First-principles data

Task: estimate the HSE06 result for Pd substituting for Si in zinc blende SiC (charge +2) (remark: from a small supercell, whose images affect the defect strongly).
Answer: Pd-C bond length (4 nearest C atoms) 2.00 angstrom and Pd–C bond-stretching force constant (4 nearest C neighbours) 7.6 eV/Å²